## NiPtAg2O4 in P2/m
PBEsol results
remark: without LO-TO splitting
highest optical phonon frequency at Γ: 661 cm⁻¹

## C11b Ti2Pd, -1.5% biaxial strain in the (110) plane
r2SCAN results
lowest zone-center optical phonon frequency (negative if imaginary): 151.3 cm⁻¹